DFT results

tetragonal FeRh₃Ni₃ (I4mm)
functional: SCAN+rVV10
mean density of states in a window of roughly ±0.2 eV centred on E_F: 1.160 states/eV per atom
spin polarisation of the electronic states near the Fermi level: -27.06 %
largest local magnetic moment (spin contribution): 3.028 Bohr magnetons

tetragonal MnCo₃Fe₂Ni₂ (P-4m2), in the unit cell of MnCo₃Pt₂Ni₂
functional: DFT (LDA)
mean density of states in a window of roughly ±0.2 eV centred on E_F: 1.456 states/eV per atom
spin polarisation of the electronic states near the Fermi level: -12.63 %
largest local magnetic moment (spin contribution): 2.512 Bohr magnetons
MAE per atom (> 0 for easy axis): -0.006 meV atom⁻¹
volumetric magnetocrystalline anisotropy K_mc (positive for easy axis, negative for easy plane): -0.084 MJ/m³
orbital magnetic moment of the most magnetic element: 0.018 Bohr magnetons

tetragonal CrCo₂PdN (P4/mmm), uniaxial strain ε = +2.4% along [001]
functional: MS1
mean density of states in a window of roughly ±0.2 eV centred on E_F: 0.632 states/eV per atom
spin polarisation of the electronic states near the Fermi level: 11.72 %
largest local magnetic moment (spin contribution): 2.732 Bohr magnetons
strain energy: 4.531 meV atom⁻¹
tension-positive uniaxial stress: 4.464 GPa

monoclinic Ni₄AuSn (C2/m), in the unit cell of Ni₄CuSn
functional: v2-sregTM
remark: doubtful: the average over energy may be far from the value at the Fermi level itself, and can even change the other way
mean density of states in a window of roughly ±0.2 eV centred on E_F: 0.805 states/eV per atom